Computed values

crystal	case	theory	result
first transition state in the aqueous cleavage of the Al-Sb bond of Al(OH)2(H2O)-SbH2 (a cluster model of AlSb) by acid hydrolysis with H3O⁺	3 further explicit waters, etchant at 1 mol/L, hydrolysis; at this point: Al-Sb breaks	ωB97M-V/SMD//B3LYP-D4	WBI of the Al–Sb bond to the leaving group 0.23; intrinsic atomic orbital (IAO) charge on the Al center 1.56 e; net atomic charge of the leaving Sb from IAO population analysis -0.45 e
AlSb model cluster Al(OH)2(H2O)-SbH2 at the first transition state of its aluminum–antimony bond cleavage by HF in aqueous medium	3 further explicit waters, etchant at 1 mol/L, a path on which the metal first binds the new group; at this point: Al-F forms and H transfer	ωB97M-V/SMD//B3LYP-D4	WBI of the Al–Sb bond to the leaving group 0.82; intrinsic atomic orbital (IAO) charge on the Al center 1.24 e; net atomic charge of the leaving Sb from IAO population analysis -0.13 e; Wiberg bond order of the Al–F bond being formed 0.15